Simulation summary

With RPBE on r2SCAN geometries, we obtain for amorphous TiB₂ with one Ti atom replaced by Ru (mean over sites) (remark: not checked against measurements; a learned potential made the glass; sites were chosen for an easy hop of the host's atom) a migration energy for exchange with a neighbouring Ti vacancy of 1.59 eV.
With r2SCAN + harmonic transition-state theory, we obtain for an O vacancy near the interface of amorphous HfO2 on amorphous InGaZn4O7 (5.5 Å into the amorphous HfO2 from interface 2, total charge +2, reaction: H in the O vacancy + H on a nearby anion → the vacancy + H2) (remark: one path at one site in one model; the H2 is bound to the site; more than one step, with one saddle converged; only H's modes are counted; no tunnelling; not checked against measurements) a hydrogen-to-deuterium isotope effect on the backward reaction rate at 125 °C of 2.5 and a hydrogen-to-deuterium isotope effect on the backward reaction rate at 400 °C of 2.0.
Calculations on the reaction InCH3(g) + H* → InH(CH3)* (insertion in a surface bond) at a surface P atom on GaP(001)-(2×2), H-covered (one H on each dimer, 1.18 nm² cell) with transition-state theory on RPBE//r2SCAN+rVV10 (remark: not checked against measurements) yield a base-10 logarithm of the per-site rate (s⁻¹, per free site) of barrier crossing from the gas at 1 Torr and 400 °C of -1.1, a base-10 logarithm of the per-site rate (s⁻¹, per free site) of barrier crossing from the gas at 1 Torr and 550 °C of -0.3 and a base-10 logarithm of the per-site rate (s⁻¹, per free site) of barrier crossing from the gas at 1 Torr and 700 °C of 0.2.
With DFT-r2SCAN, we obtain for Mn-doped Pbcn Hf₀.₅Zr₀.₅O₂ (3.12 cat.% Mn) with compensating O vacancies on 1.56% of O sites (stress-free, one quasi-random Zr16Hf15MnO63 cell) (remark: not checked against measurements) a ΔE relative to the polar Pca2_1 phase of 63.5 meV per formula unit.
Calculations on substitutional Fe on the Mg site (FeMg) in normal spinel Al₂MgO₄ with DD-RSH-CAM (remark: less sure for a partly filled d or f shell; the host's gap may be too wide; this method missed its lab check) yield a (+/0) defect level above the top of the valence band of 5.05 eV and a donor ionization energy (+/0) of 4.19 eV.
With DFT-r2SCAN, we obtain for an O atom (bonded to 1 In and 2 Ga; 3.45 Å from the defect) at interstitial H (charge -1; as a hydroxyl; nearest metals Zn at 2.4 Å, Zn at 2.5 Å, Zn at 2.6 Å, In at 3.3 Å and Ga at 3.4 Å) in InGaZnO₄ (amorphous, low density, 5.53 g/cm³) (remark: not checked against measurements; a learned potential made the glass; it may ionize in a larger cell; metals trap two of the electrons, and in HSE06 such forms are almost never as stable as charge +1; includes a lasting rearrangement of the glass; without the cell's charged background, about 0.2 eV higher per unit of positive charge; with the core hole its sign may differ) a ΔEB(O 1s, initial state) with respect to the pristine-film O average of -0.06 eV and a change in the atom's initial-state O 1s binding energy on introducing the defect of -0.35 eV.
With r2SCAN on HSE06 geometries, we obtain for substitutional Cl on the C site (ClC) in 4H-SiC (4H polytype, charge 0, spin 1/2, on the hexagonal site of C, about Cs symmetry, nucleus: Si with 4 C at 1.89 to 1.90 Å and 1 Si at 2.64 Å, 2.64 Å from the atom with the most spin) a Voronoi spin population of the atom of 0.054 electrons.
With DD-r2SCAN, we obtain for Cr at a substitutional site (CrGe) in diamond-cubic Ge [Fd3̄m] (net spin 2 μB at charge 0 and 3 μB at charge -1) (remark: may be a broken-symmetry spin state; such values missed their lab check) an energy released on relaxing charge state 0 from the equilibrium geometry of charge state -1 to its own of 0.12 eV, a Huang–Rhys factor in charge state 0, starting from the geometry of charge state -1 of 12, an effective phonon energy ħΩ in charge state 0, along the 0/-1 configuration coordinate of 10 meV, an energy released on relaxing charge state -1 from the equilibrium geometry of charge state 0 to its own of 0.08 eV, a Huang–Rhys factor in charge state -1, starting from the geometry of charge state 0 of 8.3 and an effective phonon energy ħΩ in charge state -1, along the 0/-1 configuration coordinate of 10 meV.
Calculations on polar orthorhombic (Pca21) Hf₀.₅Zr₀.₅O₂ with B on 12.5% of the cation sites and compensating vacancies on 3.12% of the O sites (stress-free, one quasi-random Hf14Zr14B4O62 cell) with DFT (LDA) (remark: not checked against measurements) yield an a-axis lattice constant of 5.173 Å, a unit-cell edge b of 5.054 Å and a c-axis lattice constant of 4.967 Å.
Calculations on the etch step (*Si)2SiF2 + HF(g) + H2O(g) → (*Si)SiF3 + *SiH + H2O(g) (HF breaking the Si-Si back bond, with H2O as the proton's relay; once the site has reacted with 1 HF) on Si(111) with every top Si atom bearing a single H (1.15 nm² cell) with rev-vdW-DF2//r2SCAN+rVV10 (remark: not checked against measurements) yield a coadsorption energy of the two molecules before reaction (negative = bound) of -0.71 eV, a ΔE_rxn (separated reactants → separated products) of -1.07 eV, an energy change from the separated reactants to the products as adsorbed, desorption not included of -1.25 eV and an energy change on desorption of the gaseous product of 0.18 eV.
Calculations on the P–vacancy complex (PSi–VSi) in β-Si₃N₄ (in its lowest form at each charge) with DFT-r2SCAN (remark: not checked against measurements) yield a lowest principal elastic dipole moment at charge -3 and EF = Ev (positive sign: defect expands the lattice) of -4.3 eV, an intermediate principal component of the defect elastic dipole in charge state -3, Fermi energy at the valence-band maximum, positive for a defect that expands the host of 5.7 eV and an elastic dipole tensor, max. principal value (q = -3, EF at VBM, > 0 for expansion) of 14.7 eV.
With DFT-r2SCAN, we obtain for the midpoint of the γ-line for 1/6[112̄] slip on (111) in a disordered fcc Cu₀.₂₅Pd₀.₇₅ solid solution (without segregation) (remark: rough) an out-of-plane expansion at the fault of 0.06 Å.
With HSE06-D3//r2SCAN+rVV10, we obtain for Hf(NEtMe)4 adsorbed on fluorinated α-Al2O3(0001), with 15.3 bridging F per nm² (coverage 0.73 per nm², intact) (remark: not checked against measurements) an E_ads (negative for stable adsorption) of -0.94 eV.
With transition-state theory on CCSD(T)//PBE0-D3(BJ), we obtain for the gas-phase reaction TiCp2Me2 + SiH4 → TiCp2HMe + SiH3Me (remark: not checked against measurements) a log10(k′/s⁻¹), with k′ the pseudo-first-order rate constant at 100 Pa co-reactant and 200 °C of -11.2, a log10(k′/s⁻¹), with k′ the pseudo-first-order rate constant at 100 Pa co-reactant and 300 °C of -9.0 and a log10(k′/s⁻¹), with k′ the pseudo-first-order rate constant at 100 Pa co-reactant and 400 °C of -7.5.
With PBE0-D3(BJ)/SMD//B3LYP-D4 with no outer waters, we obtain for the aqueous half-reaction [MoCl3(OH)(H2O)2] + H⁺ + e⁻ ⇌ [MoCl3(H2O)3] (remark: the same calculation in ωB97M-V/SMD missed its lab check; the method's mean absolute error on like measurements is 0.38 V) a standard half-cell reduction potential versus SHE of 0.41 V.
With r2SCAN+rVV10, we obtain for C2H2 adsorbed on bare Ir(111) (coverage 0.98 per nm², intact) a deformation energy of the substrate of 0.26 eV, an adsorbate preparation energy of 3.07 eV, an interaction energy of the strained adsorbate and surface in the distortion/interaction analysis of -6.54 eV, a nonlocal dispersion contribution to the adsorption energy of -0.29 eV, a change in zero-point energy upon adsorption of 0.10 eV and a top harmonic vibrational wavenumber of the adsorbate of 3119 1/cm.
Calculations on the etch step SOCl2(g) → Cl (on 1 Mg) + SOCl (on 2 Mg and 1 O) (SOCl2 breaking its S-Cl bond) on bare MgO(100) (1.41 nm² cell) with r2SCAN+rVV10 (remark: so low a frequency is only rough) yield a TS imag. freq. (lower limit) of 99 1/cm.
Calculations on a C atom (in C8H10O2Ru; bonded to 3 C and Ru; one of 2 alike) of the adsorbed product of the step Ru(dmbd)(CO)3 → Ru(dmbd)(CO)2* + CO* (dmbd = 2,3-dimethylbutadiene) on bare Al(111) (coverage 0.91 per nm²) with r2SCAN+rVV10 (remark: the product may have lower forms) yield a smallest bonded C–C distance of 1.42 Å, a longest C-C bond distance of 1.49 Å, a bond length d(C-Ru) of 2.31 Å and a height above the topmost non-hydrogen atom of the adsorbate-free surface of 3.6 Å.
Calculations on the Al interstitial (Alᵢ) in zinc-blende GaAs (charge +3, no free-carrier scattering, 1e20 defects/cm³) with PBEsol (partly with r2SCAN force constants) + T-matrix and Boltzmann transport (remark: the same calculation in r2SCAN missed its lab check on dopants that give free carriers; the defect's scattering is probably a little low) yield an average defect scattering rate of 0.5 THz phonons from the force-constant difference alone of 0.011 ns⁻¹, an average defect scattering rate of 1 THz phonons from the force-constant difference alone of 0.32 ns⁻¹, an average defect scattering rate of 1.5 THz phonons from the force-constant difference alone of 13 ns⁻¹, an average defect scattering rate of 2 THz phonons from the force-constant difference alone of 71 ns⁻¹, an average defect scattering rate of 3 THz phonons from the force-constant difference alone of 56 ns⁻¹ and an average defect scattering rate of 4 THz phonons from the force-constant difference alone of 280 ns⁻¹.
Calculations on an In atom (bonded to 6 O at 2.04 to 2.34 Å) in amorphous In-Ga-Zn oxide (In:Ga:Zn = 2:1:1) (defect-free, quenched sample 4) with LAK on r2SCAN geometries (remark: such values missed their lab check, which had only other elements; a learned potential made the glass; the sign means little, as η is near 1) yield a QCC C_Q for In-115 of 154 MHz.
Calculations on an O vacancy (charge +1; the missing O was bonded to 2 In and 2 Ga; nearest metals Ga at 1.9 Å, In at 2.0 Å, In at 2.6 Å, Ga at 2.7 Å and Zn at 3.0 Å) in amorphous 2:3:1 indium-gallium-zinc oxide with LAK on r2SCAN geometries (remark: not checked against measurements; a learned potential made the glass; this form is never the stable one in HSE06) yield a standard deviation of the full EPR spectrum due to In, Ga and H hyperfine splittings of 137.5 mT, a square root of the second central moment of the full EPR spectrum due to In, Ga and H hyperfine interactions without the nucleus contributing most of 47.3 mT and a normalized participation ratio of the spin density (~170-atom cell) of 0.050.
With CCSD(T)//ωB97X-D3(BJ), we obtain for the process WO₂I(g) + e⁻ → WO₂(g) + I⁺(g) + 2e⁻ (remark: not checked against measurements; some of this molecule's thresholds have a large triples correction; includes a large, rough spin-orbit shift) an Eth (thermochemical, 0 K) of 13.61 eV.
With PBEsol ΔSCF on r2SCAN+rVV10 geometries, we obtain for a C atom (in C9H9O3Ru; bonded to 2 H and C, and to Pt of the surface) of the adsorbed product of the step Ru(dmbd)(CO)3 → C9H9O3Ru* + H* (Ru(dmbd)(CO)3 dissociates at a C-H bond of one of the diene's methyls; dmbd = 2,3-dimethylbutadiene) on bare Pt(111) (coverage 0.94 per nm²) (remark: not checked against measurements; the program warned about the relaxation's electronic state; the product may have lower forms) a core-level C 1s binding-energy shift (relative to C bonded to 2 H, C and Ru in gaseous Ru(dmbd)(CO)3, after adding the adsorbate-free surface's work function) of -0.43 eV.
Calculations on Zn₁₆Ti [Cmcm] with optB88-vdW//rev-vdW-DF2 (remark: not checked against measurements) yield a formation enthalpy at 298 K including harmonic vibrational contributions of -0.054 eV atom⁻¹.
With DFT-HSE06, we obtain for the B interstitial (Bᵢ) in 2H-WS₂ [P6₃/mmc] (remark: a lower state may be missing; a charge may not be stable; this method missed its lab check) a (+/0) defect level above the top of the valence band of 0.33 eV, a donor ionization energy (+/0) of 1.26 eV, an acceptor ionization energy (0/−) of 0.50 eV and a (0/−) defect level below the bottom of the conduction band of 1.09 eV.
Calculations on the (110) face of NbC [Fm3̄m] (15.8 Å slab, with a stepped cut in a cell of 4.48 × 6.34 Å, for the Nb atom 0.19 Å below the outermost atom) with DFT-r2SCAN (remark: may depend on the slab's thickness; r2SCAN probably overstates the clean faces' magnetism) yield a Bader charge of 1.71 e and a shortest niobium-carbon distance of 2.018 Å.
Calculations on Ni(CH2CHCH2)Cp adsorbed on Ni/Si-terminated NiSi(111) precovered with 13.0 Si per nm² (1.16 nm² cell) with optB88-vdW//rev-vdW-DF2 (remark: the same calculation in rev-vdW-DF2 missed its lab check on clean surfaces) yield a formation energy (against Ni(CH2CHCH2)Cp(g)) of -0.77 eV.
With ωB97X-D3(BJ), we obtain for gaseous [LiCl]2 (name: lithium chloride dimer) a Hirshfeld atomic charge of each Li of 0.44 e and a Hirshfeld atomic charge of each Cl of -0.44 e.
Calculations on the (111) surface of MoSi2 [I4/mmm] (C11b structure, 16.3 Å slab, relaxed in the 1×1 cell, cut between atomic planes 0.37 Å apart, with Si outermost on both sides, for the Si atom 0.87 Å below the outermost atom) with DFT-r2SCAN yield a vertical shift from the bulk lattice site (positive towards the vacuum) of -0.07 Å, an in-plane shift Δr∥ from the bulk lattice site of 0.03 Å, a Bader charge of -0.19 e and a nearest-neighbour Si-Si distance of 2.374 Å.
With PBE0-D3(BJ)//ωB97X-D3(BJ), we obtain for the reaction WCl(OH)(g) + e⁻ → W(OH)⁻(g) + Cl(g) (remark: not checked against measurements; a ground state's spin is unsure) an Eth (thermochemical, 0 K) of 3.90 eV.
With DFT-HSE06, we obtain for the C interstitial (Cᵢ) in 2H-AlN (net spin 0 μB at charge +4 and 1 μB at charge +3) (remark: one charge is never the lowest (negative U); the same atoms are lower as another defect; an unsure charge correction) a (4+/3+) defect level above the top of the valence band of 1.21 eV and a (4+/3+) defect level below the bottom of the conduction band of 4.38 eV.
Calculations on dissociation of adsorbed AlH(acac) into adsorbed AlH and adsorbed acetylacetonate on the (110) surface of Mo (acac: acetylacetonate) with rev-vdW-DF2 (remark: this method puts whole depositions too far uphill) yield an energy of reaction with all species adsorbed separately of 0.28 eV.